Simulation summary

[PBEsol on HSE06 bands + SOC] MgZn2O3 [No. 139], biaxial ε_∥ = +2.25%, (001) plane: electron mobility at 300 K (mean over directions) = 250.2 cm²/(V s), electron mobility at 300 K (in the strained plane, on average) = 250.2 cm²/(V s), electron mobility at 300 K (normal to the strained plane) = 250.1 cm²/(V s)
[PBEsol] RhPt3 [No. 221]: electron-phonon coupling constant λ = 0.482, electrons' mean free path at 300 K = 5.181 nm